First-principles data

When one Ne atom in densified amorphous SiO2 (at one cell's bottleneck, in a ring of 8 Si and 8 O atoms, centred 1.85 Å from the nearest atom of the undisturbed glass, closest contact Ne to O 2.28 Å) is calculated with transition-state theory on r2SCAN+rVV10 (remark: not checked against measurements; the glass is a bond-switching model; uncertain by an order of magnitude or more; a real film may be far more permeable), the base-10 logarithm of the gas permeability of that cell in mol/(m·s·Pa) at 25 °C in the dilute limit is -28.3, the base-10 logarithm of the gas permeability of that cell in mol/(m·s·Pa) at 200 °C in the dilute limit is -23.0, the base-10 logarithm of the gas permeability of that cell in mol/(m·s·Pa) at 400 °C in the dilute limit is -20.3 and the base-10 logarithm of the gas permeability of that cell in mol/(m·s·Pa) at 900 °C in the dilute limit is -17.5.
We ran transition-state theory on rev-vdW-DF2 on r2SCAN+rVV10 geometries on one triplet O2 molecule in amorphous SiCN:H dielectric whose H atomic fraction is 21% (represented by Si46N32C26H28) (remark: not checked against measurements; the glass is a bond-switching model; the search can miss sites where the gas takes an electron or reacts; for the intact gas, which may also react with the glass; may be too low, as a cell with no path isn't counted; uncertain by an order of magnitude or more; a real film may be far more permeable; in some cells another electronic state may be lower) and found that its log10 P (P in mol m⁻¹ s⁻¹ Pa⁻¹, dilute gas, 25 °C, median of 3 cells) is -35.8, its log10 P (P in mol m⁻¹ s⁻¹ Pa⁻¹, dilute gas, 200 °C, median of 3 cells) is -28.3 and its log10 P (P in mol m⁻¹ s⁻¹ Pa⁻¹, dilute gas, 400 °C, median of 3 cells) is -24.4.
When one He atom in amorphous carbon-doped silicon oxide (SiCOH) with a methyl/Si molar ratio of two thirds (represented by Si27C18O45H54) is calculated with transition-state theory on r2SCAN on r2SCAN+rVV10 geometries (remark: not checked against measurements; the glass is a bond-switching model; uncertain by an order of magnitude or more; a real film may be far more permeable; in some cells the gas only turns or shifts at the saddle, or a lower path may be missing, or what the saddle joins is unconfirmed, or the barrier is only a lower bound for its path), the log10 P (P in mol m⁻¹ s⁻¹ Pa⁻¹, dilute gas, 25 °C, median of 5 cells) is -14.9, the log10 P (P in mol m⁻¹ s⁻¹ Pa⁻¹, dilute gas, 200 °C, median of 5 cells) is -14.0 and the log10 P (P in mol m⁻¹ s⁻¹ Pa⁻¹, dilute gas, 400 °C, median of 5 cells) is -13.6.
We ran transition-state theory on r2SCAN+rVV10 on one Cl2 molecule in B- and P-doped silica glass with B:P:Si = 3:2:14 (simulated as Si28B6P4O75) (at one cell's bottleneck, in a ring of 8 Si, 1 P and 9 O atoms, centred 2.29 Å from the nearest atom of the undisturbed glass, closest contact Cl to O 2.68 Å) (remark: not checked against measurements; the glass is a bond-switching model; bonds of the glass change; may hold only below about 10^5 Pa; a lower path may be missing; uncertain by an order of magnitude or more; a real film may be far more permeable) and found that its base-10 logarithm of the gas permeability of that cell in mol/(m·s·Pa) at 25 °C in the dilute limit is -50.4.
When one N2 molecule in hydrogenated amorphous silicon nitride (a-SiN:H, 20 at.% H, Si44N62H26 supercell) is calculated with transition-state theory on r2SCAN+rVV10 (remark: not checked against measurements; the glass is a bond-switching model; for the intact gas, which may also react with the glass; uncertain by an order of magnitude or more; a real film may be far more permeable), the log10 P (P in mol m⁻¹ s⁻¹ Pa⁻¹, dilute gas, 25 °C, median of 5 cells) is -65.2, the log10 P (P in mol m⁻¹ s⁻¹ Pa⁻¹, dilute gas, 200 °C, median of 5 cells) is -46.9 and the log10 P (P in mol m⁻¹ s⁻¹ Pa⁻¹, dilute gas, 400 °C, median of 5 cells) is -37.5.
We ran transition-state theory on r2SCAN+rVV10 on one H2 molecule in amorphous Al2SiO5 (remark: not checked against measurements; a learned potential made the glass; uncertain by an order of magnitude or more; a real film may be far more permeable) and found that its log10 P (P in mol m⁻¹ s⁻¹ Pa⁻¹, dilute gas, 25 °C, median of 5 cells) is -37.0, its log10 P (P in mol m⁻¹ s⁻¹ Pa⁻¹, dilute gas, 200 °C, median of 5 cells) is -28.3, its log10 P (P in mol m⁻¹ s⁻¹ Pa⁻¹, dilute gas, 400 °C, median of 5 cells) is -23.8 and its log10 P (P in mol m⁻¹ s⁻¹ Pa⁻¹, dilute gas, 900 °C, median of 5 cells) is -19.2.
We ran transition-state theory on r2SCAN+rVV10 on one Ar atom in hydrogenated amorphous silicon, with 10% H (modelled as H12Si108) (at one cell's bottleneck, in a ring of 16 Si atoms, centred 1.36 Å from the nearest atom of the undisturbed glass, closest contact Ar to H 2.23 Å) (remark: not checked against measurements; a learned potential made the glass; uncertain by an order of magnitude or more; a real film may be far more permeable) and found that its base-10 logarithm of the gas permeability of that cell in mol/(m·s·Pa) at 25 °C in the dilute limit is -48.2, its base-10 logarithm of the gas permeability of that cell in mol/(m·s·Pa) at 200 °C in the dilute limit is -35.7 and its base-10 logarithm of the gas permeability of that cell in mol/(m·s·Pa) at 400 °C in the dilute limit is -29.3.
We ran transition-state theory on rev-vdW-DF2 on r2SCAN+rVV10 geometries on one HCl molecule in amorphous SiO2 with one OH group to six Si (modelled as Si36O75H6) (remark: not checked against measurements; the glass is a bond-switching model; uncertain by an order of magnitude or more; a real film may be far more permeable; in some cells the top is approximate, as no saddle converged, or a lower path may be missing) and found that its log10 P (P in mol m⁻¹ s⁻¹ Pa⁻¹, dilute gas, 200 °C, median of 5 cells) is -23.6 and its log10 P (P in mol m⁻¹ s⁻¹ Pa⁻¹, dilute gas, 400 °C, median of 5 cells) is -21.1.